Computed values

rVV10 gives trigonal ordered ZrS0.2Se1.8 [P3m1, no. 156] an energy of formation of -1.35 eV per atom.
RPA@r²SCAN predicts that monoclinic Hf4N3 [C2/m, no. 12] has an energy of formation of -1.54 eV per atom.
PBEsol gives monoclinic Ca2Fe2Ga2C [C2/m, no. 12] an energy of formation of -0.22 eV per atom.
WC predicts that tetragonal Ti3Co5Al2 [P4/mmm, no. 123] (remark: doubtful: it includes the strain energy of another functional's geometry) has an energy of formation of -0.53 eV per atom.
LDA gives cubic Zr3InN [Pm-3m, no. 221] (remark: doubtful: it includes the strain energy of another functional's geometry) an energy of formation of -1.07 eV per atom.
SevenNet-l3i5 (machine-learned potential) gives Sr3PbCu2O6 [P-1] (P-1 order with 39% unlike pairs) an energy of formation of -1.78 eV per atom.
PBEsol predicts that rhombohedral RbBaCl3 [R-3, no. 148] has an energy of formation of -2.32 eV per atom.
vdW-DF-C09 predicts that tetragonal V2Si [I4/mmm, no. 139] has an energy of formation of -0.46 eV per atom.
LDA gives tetragonal TaNiGe [P4/nmm, no. 129] an energy of formation of -0.45 eV per atom.
PBEsol+D3 gives AsS [P63/mmc] (remark: doubtful: it includes the strain energy of another functional's geometry) an energy of formation of 0.13 eV per atom. As measured, AsS (realgar, P21/c) has a formation enthalpy of -30.9 kJ/mol (298.15 K).
PBEsol predicts that ScAgGa [P-6m2] has an energy of formation of -0.50 eV per atom.
MACE-MPA-0 (machine-learned potential) predicts that ScAgS2O8 [C2/m] has an energy of formation of -1.89 eV per atom.
PBEsol gives monoclinic Pd6PbSb [C2/m, no. 12] (ordered C2/m structure) an energy of formation of -0.35 eV per atom.
r²SCAN gives tetragonal Ta3PdAu2 [P4/mmm, no. 123] an energy of formation of -0.12 eV per atom.
AM05 gives cubic Pd3Sn7 [Im-3m, no. 229] (remark: doubtful: it includes the strain energy of another functional's geometry) an energy of formation of -0.28 eV per atom.
TM gives TaZrTi2O8 [P422] (remark: doubtful: it includes the strain energy of another functional's geometry) an energy of formation of -3.08 eV per atom.
r²SCAN+D3(BJ) gives 1T-NbSe2 [P-3m1] an energy of formation of -0.96 eV per atom.
r²SCAN predicts that Sc2Bi2TeSe [P4mm] has an energy of formation of -0.91 eV per atom.
SevenNet-0 (machine-learned potential) predicts that orthorhombic Mn2IrCo2CuAl2 [Fmm2, no. 42] has an energy of formation of -0.36 eV per atom.
PBEsol+D3(BJ) predicts that trigonal SnO2 [P-3m1, no. 164] (remark: doubtful: it includes the strain energy of another functional's geometry) has an energy of formation of -1.65 eV per atom. In the lab, SnO2 (tetragonal, P42/mnm) shows a formation enthalpy of -577.63 kJ/mol (298 K).
PBEsol predicts that trigonal MoAl5 [P321, no. 150] has an energy of formation of -0.24 eV per atom.
HSE06 predicts that hexagonal Nb2RuCu3 [P6_3/mmc, no. 194] has an energy of formation of 0.09 eV per atom.
r²SCAN predicts that cubic CrGa [Fd-3m, no. 227] has an energy of formation of 0.07 eV per atom.
PET-OMat-S (machine-learned potential) predicts that rhombohedral Sr3Rh7Cu2 [R-3m, no. 166] has an energy of formation of -0.17 eV per atom.